Calculated properties

We ran DFT-PBEsol on a (112̄0) slab of LaFeO₃ (space group R3̄c, #167) (slab thickness = 8.2 Å) and found that its mean nearest-neighbour distance is 1.980 Å, its film thickness (nucleus to nucleus) is 7.378 Å and its shortest interatomic distance is 1.843 Å. When a (100) slab of YMn₂PN (space group Cmcm, #63) (slab thickness = 5.4 Å) is calculated with DFT-r2SCAN, the mean nearest-neighbour distance is 2.073 Å, the film thickness (nucleus to nucleus) is 3.682 Å and the shortest interatomic distance is 1.850 Å.